PBEsol gives MAX-phase CGaMo$_2$ a net magnetic moment of 0.00 μB/atom.